Li3(CN2)(N3) [Cm]
functional: r2SCAN
volumetric mass density: 1.49 g/cc
cohesive energy: 4.49 eV/atom

CeVO4 [P3121]
functional: r2SCAN
volumetric mass density: 4.08 g/cc
signed distance to the hull of all other phases (positive above): 73 meV/atom
cohesive energy: 6.51 eV/atom
measured: CeVO4 (kusuite, tetragonal, I41/amd): density = 4.76 g/cm³